DFT results

Ba4Co2AuZn (P-6m2); SevenNet-0 (machine-learned potential); shear modulus (Hill average) 2.88 GPa; Young's modulus (Hill average) 7.90 GPa; elastic constant C11 13.72 GPa; elastic constant C12 7.34 GPa; elastic constant C13 7.55 GPa; elastic constant C33 23.16 GPa
Nb4Zn3 (P6/mmm); DFT-r2SCAN; density 8.384 g/cm³; mean distance to the nearest neighbour 2.597 Å; lattice constant a 5.076 Å; lattice constant c 5.041 Å; mean distance from the Zn site to its 12 nearest neighbours 2.774 Å
W3CrO12 (I4mm); DFT-r2SCAN; formation energy -2.02 eV/atom
LiSbS2 (Pnma), at 3 GPa; M08-HX; theoretical band gap 4.83 eV
AgIn2F7 (R-3m); AK13 (remark: doubtful); hole mass (harmonic mean over directions) 7.690 m_e
Sc3Cu4 (I4/mmm), +0.8% biaxial strain in the (001) plane; r2SCAN+rVV10; density of states within about 0.2 eV of the Fermi level 0.499 states/eV per atom; spin polarisation near the Fermi level 28.42 %; largest spin moment on one atom 0.328 μB
AsTe2 (P-3m1); DFT-PBEsol; volume 26.8 Å³/atom
Ba4Ga (I4/m); DFT-r2SCAN; volume 51.2 Å³/atom
CaSc2FeO6 (R-3); DFT-r2SCAN; formation energy -2.89 eV/atom
Zn2GaPN4 (I-4); DFT-PBEsol; hole mass (harmonic mean over directions) 0.998 m_e; shear modulus (Hill average) 105.1 GPa; Young's modulus (Hill average) 267.3 GPa; elastic constant C11 287.6 GPa; elastic constant C12 140.7 GPa
ordered ZrSi0.5Ge0.5O4 (I-4m2); DFT-PBEsol; volume 11.3 Å³/atom
Hf3VCo4 (P4/mmm), +2% biaxial strain in the (001) plane; DFT-PBEsol; magnetic moment 0.50 μB/atom